Simulation summary

According to DFT-HSE06, Er on Sr's site in Aurivillius-phase SrBi2Ta2O9 (Cmc21) has a distance from the Er atom to its nearest neighbour, O (charge +1) of 2.34 Å and a displacement of the Er atom from the lattice site (charge +1) of 0.21 Å.